DFT results

RPBE-D3//r2SCAN+rVV10 predicts that H$_{2}$O$_{2}$ on the 2×1 reconstructed Si(100) surface terminated by one H per dimer atom (molecular adsorbate, areal density 0.85 nm⁻²) (remark: not checked against measurements; at best metastable, as a reacted form is lower in r2SCAN+rVV10) has an adsorption energy (negative if bound) of -0.21 eV. B2GP-PLYP-D3(BJ)//ωB97X-D3(BJ) predicts that the electron-induced loss of a singly charged oxygen cation from gas-phase VO$_{2}$F leaving neutral VOF and 2 free electrons (remark: not checked against measurements) has a thermochemical threshold energy at 0 K of 19.84 eV. detailed balance with unit sticking on rev-vdW-DF2 predicts that the Si-terminated TiSi(210) slab (bulk axes b < c < a) with adsorbed cyclic CH$_{2}$CH$_{2}$CH$_{2}$CH$_{2}$CHCH (remark: this method missed its lab check on binding energies) has a log10 of the desorption rate constant in s⁻¹ (200 °C) of 8.1, a log10 of the desorption rate constant in s⁻¹ (300 °C) of 9.5 and a log10 of the desorption rate constant in s⁻¹ (400 °C) of 10.4. DFT-PBEsol predicts that S atom adsorption on the (111) surface of Ag (#225) (S adsorbed in the fcc site at the terrace center, coordinated to 3 terrace Ag atoms, on unreconstructed stepped (557) with 14.1 Å terraces and close-packed, square-microfacet A steps, one S every 8.6 Å along the step direction) has a height above the unrelaxed terrace of 1.68 Å and a shortest S-Ag distance of 2.41 Å. r2SCAN+rVV10 gives the ligand transfer F* + SiCl4 → Cl* + SiFCl3, which hands Cl to a top Al atom (originally bonded to 2 O and 2 F) on surface-fluorinated α-Al$_{2}$O$_{3}$(0001), 10.2 F nm⁻² (surface unit cell of 1.37 nm²) (remark: the starting site has a lower form) a zero-point correction to the activation barrier (from the adsorbed state) of -0.01 eV, a zero-point correction to the transition-state energy (relative to the separated reactants) of 0.01 eV, a zero-point correction to the adsorption energy before reaction of 0.02 eV and a zero-point correction to the reaction energy (from the separated reactants to the separated products) of 0.00 eV. harmonic transition-state theory on optB88-vdW//rev-vdW-DF2 predicts that the reaction MoH(Cp)* → MoH* + (Cp)* on Si-terminated Mo3Si(110) (remark: the same calculation in rev-vdW-DF2 missed its lab check on barriers) has a log10 of the forward rate constant in s⁻¹ (200 °C) of -10.6, a log10 of the forward rate constant in s⁻¹ (300 °C) of -6.4, a log10 of the forward rate constant in s⁻¹ (400 °C) of -3.4 and a log10 of the backward rate constant in s⁻¹ (300 °C, per site at unit coverages) of 9.6. PBE0-D3(BJ)//ωB97X-D3(BJ) predicts that the gas-phase ligand exchange AlCl3 + AlH(CH3)2 → AlHCl2 + Al(CH3)2Cl (remark: not checked against measurements) has a reaction enthalpy at 298 K of -27.9 kJ/mol. B2GP-PLYP-D3(BJ)//ωB97X-D3(BJ) predicts that the gas-phase ion-pair formation e⁻ + SnS2 → SnS⁺ + S⁻ + e⁻ (remark: not checked against measurements) has a thermochemical threshold energy at 0 K of 9.46 eV. LAK on r2SCAN geometries gives an O atom (bonded to 3 In at 2.01 to 2.13 Å) in amorphous phase of In-Ga-Zn-O with 2:1:1 cation stoichiometry (pristine, quenched model 7) (remark: such values missed their lab check; a learned potential made the glass) a quadrupole coupling C_Q of ¹⁷O of 4.45 MHz. scalar-relativistic Hartree-Fock gives a pair of neutral Co and Sr atoms in vacuum (lowest-lying state found, measured from the free-atom dissociation limit) (remark: not checked against measurements) an interaction energy (1.2 Å apart) of 45.57 eV, an interaction energy (1.3 Å apart) of 31.01 eV, an interaction energy (1.4 Å apart) of 22.08 eV, an interaction energy (1.5 Å apart) of 16.00 eV, an interaction energy (1.6 Å apart) of 12.06 eV and an interaction energy (1.8 Å apart) of 7.483 eV. harmonic transition-state theory on RPBE//rev-vdW-DF2 gives SiH$_{3}$CH$_{3}$* → SiH$_{2}$CH$_{3}$* + H* on F-precovered, Si-terminated tetragonal MoSi$_{2}$(112) (14.5 F/nm²) (1.24 nm² surface supercell) (remark: the surface itself rearranges; the layer has a lower arrangement that the search missed; the layer rearranges into a higher form than its reference, and a lower one may exist; may include a further rebuilding of the surface; the reactant is unbound in this method, so this means little) a log10 of the forward rate constant in s⁻¹ (200 °C) of -3.9, a log10 of the forward rate constant in s⁻¹ (300 °C) of -1.3 and a log10 of the forward rate constant in s⁻¹ (400 °C) of 0.5. DD-r2SCAN + one-dimensional multiphonon theory with HSE06 coupling predicts that Ru on Ga's site in zinc-blende GaP (F-43m) (net spin 1 μB at charge 0 and 2 μB at charge -1) (remark: the spin is unsure; from an extrapolated curve; other routes probably dominate; such values missed their lab check badly, and real capture can be far faster) has a direct multiphonon capture cross-section at 300 K (electron capture at charge 0) of 2.3e-24 cm². harmonic transition-state theory on r2SCAN+rVV10//rev-vdW-DF2 gives the decomposition of surface-bound CH$_{3}$NHC to surface-bound CH$_{3}$NC and hydrogen adatom on Cu(111) (remark: the same calculation in rev-vdW-DF2 missed its lab check on barriers) a log10 of the forward rate constant in s⁻¹ (200 °C) of -0.2, a log10 of the forward rate constant in s⁻¹ (300 °C) of 2.1, a log10 of the forward rate constant in s⁻¹ (400 °C) of 3.8 and a log10 of the backward rate constant in s⁻¹ (300 °C, per site at unit coverages) of -0.9. rev-vdW-DF2 on r2SCAN+rVV10 geometries gives one Ar atom in SiO$_{2}$ glass with six Si atoms per OH group (represented by Si$_{36}$O$_{75}$H$_{6}$) (most stable site in a single supercell, center 3.19 Å from the nearest unperturbed host atom, shortest guest–host distance d(Ar–O) = 3.23 Å) (remark: not checked against measurements; the glass is a bond-switching model) a solution energy (from the free gas, negative if bound) of -0.17 eV. PBEsol ΔSCF on r2SCAN+rVV10 geometries gives a surface Ru atom (bonded to 6 Al and 4 Ru, and to O of the adsorbate; 0.1 Å above the adsorbate-free surface's top heavy atom) beside intact adsorbed MoOCl4 on clean RuAl(110) slab (surface concentration Γ = 1.00 nm⁻²) (remark: its lab check passed, but had no case like this; at best metastable, as a reacted form is lower) a core-level Ru 3d5/2 binding-energy shift (relative to the substrate's own line) of 0.32 eV. r2SCAN+rVV10 predicts that a free-standing Hf$_{0.5}$Zr$_{0.5}$O$_{2}$ slab (parent phase: monoclinic P21/c, orientation: ($\bar{1}$11), cation layers: 2) (ordered in alternate Hf and Zr planes, lattice relaxed in the film plane, areas from the initial cut, zero adsorbate coverage) (remark: not checked against measurements) has a mean bond length of O bound to 2 cations (at the face with the lower vacuum level) of 1.97 Å, a mean Bader charge of O bound to 2 cations (at the face with the lower vacuum level) of -1.21 e, a mean bond length of O bound to 3 cations (at the face with the lower vacuum level) of 2.12 Å, a mean Bader charge of O bound to 3 cations (at the face with the lower vacuum level) of -1.33 e, a mean bond length of O bound to 4 cations (at the face with the lower vacuum level) of 2.17 Å and a mean Bader charge of O bound to 4 cations (at the face with the lower vacuum level) of -1.35 e. DFT (LDA) gives layer-ordered wurtzite AlN with B on 16.7% of cation sites, all in every second (0001) cation layer (Al$_{40}$B$_{8}$N$_{48}$ cell relaxed to zero stress, spatially uniform P reversal passing through the layered hexagonal configuration) (remark: not checked against measurements) a switching barrier of 293.0 meV per formula unit and an energy of the reversed state relative to the start, with the dopants left in place of -0.1 meV per formula unit. transition-state theory on optB88-vdW//r2SCAN+rVV10 gives the reaction O-[C3H9Si]* + WF6 → O-WF5* + [C3H9Si]F at a full inhibitor layer of (dimethylamino)trimethylsilane (bound by SiMe3(NMe2) + H* → SiC3H9* + C2H7N; 2.8 per nm²), less one molecule per cell, on amorphous SiO$_{2}$ surface with an OH density of 4.1 nm⁻² (at a gas pressure of 10 Pa, in a 1.45 nm² simulation cell) (remark: not checked against measurements; one patch of a glass that a learned potential made; the slab has a lower form; with estimated vibrations) a log10 of the rate constant of the reaction from the adsorbed state in s⁻¹ (400 °C) of -3.0. ωB97M-V/SMD//B3LYP-D4 predicts that OH⁻ attack on a Si(OH)$_{2}$F-OSi(OH)$_{3}$ cluster representing SiO$_{2}$ with Si–O bond rupture in aqueous medium (explicit solvation by 2 further H2O, 1 mol dm⁻³ etchant, by an associative mechanism) (remark: this method missed its lab check) has a Gibbs energy of the reactant complex relative to the separated reactants (25 °C) of -45.3 kJ/mol, a Gibbs energy of the first transition state relative to the separated reactants (Si-O forms and H transfer, 25 °C) of -10.6 kJ/mol, a Gibbs energy of the intermediate relative to the separated reactants (adduct, 25 °C) of -53.8 kJ/mol, a Gibbs energy of the second transition state relative to the separated reactants (Si-O breaks, 25 °C) of -11.7 kJ/mol and a Gibbs energy of the product complex relative to the separated reactants (25 °C) of -32.6 kJ/mol. HSE06 on r2SCAN geometries predicts that an O atom (bonded to 2 In and 1 Zn; 2.70 Å from the defect) at an O vacancy holding one H (charge +1; as H on metal; the missing O was bonded to 1 In, 1 Ga and 2 Zn; nearest metals Zn at 1.8 Å, In at 2.2 Å, Zn at 2.3 Å, Zn at 3.0 Å and Ga at 3.1 Å) in amorphous InGaZnO$_{4}$ cooled from the melt at 3 K/ps (remark: such values missed their lab check; a learned potential made the glass) has a quadrupole coupling C_Q of ¹⁷O of 5.61 MHz. r2SCAN+rVV10 on rescaled PBEsol geometries predicts that the (335) surface of CoSi2 (fluorite structure, unreconstructed, terrace ending in a whole Si-Co-Si layer, vicinal to (111), lowest-energy edge termination in PBEsol at midway chemical potentials, whose least coordinated atom is Si with 5 neighbours, with 1 more Si atom per period than the crystal and its terraces would have) (remark: not checked against measurements) has a work function of 5.0 eV. scalar-relativistic r2SCAN gives an isolated pair of neutral Mn and Sb atoms (lowest electronic state found) a highest occupied orbital energy (0.3 Å apart) of -6.41 eV, a highest occupied orbital energy (0.35 Å apart) of -3.16 eV, a highest occupied orbital energy (0.4 Å apart) of -4.77 eV, a highest occupied orbital energy (0.45 Å apart) of -6.24 eV, a highest occupied orbital energy (0.5 Å apart) of -4.85 eV and a highest occupied orbital energy (0.6 Å apart) of -3.98 eV. rev-vdW-DF2 predicts that SiClOCH(CH$_{2}$N(CH$_{3}$)$_{2}$)(CH$_{3}$)* on NiSi(111) (Ni/Si termination) has a Si-Cl bond length within the adsorbate of 2.12 Å. DFT (r2SCAN) predicts that polar orthorhombic ZrO$_{2}$ (space group Pca2_1) with 12.5% of the cations replaced by Lu and 12.5% by Nb (no applied stress, one SQS realization with cell contents Zr$_{24}$Lu$_{4}$Nb$_{4}$O$_{64}$) has a mean static permittivity (at fixed strain) of 27.6, a static permittivity along the long axis a (at fixed strain) of 22.9, a static permittivity along b (at fixed strain) of 30.0 and a static permittivity along the polar axis c (at fixed strain) of 29.8.